Simulation summary

crystal & functional & remark & migration energy of the substitutional silicon–tungsten vacancy complex along [1-12] [eV] & migration energy of the substitutional silicon–tungsten vacancy complex along [1-1-1] [eV] \\
\hline
Si diffusion along the Σ3 (110) twist grain boundary in bcc W & RPBE & the same calculation in r2SCAN missed its lab check & 1.75 & 1.75 \\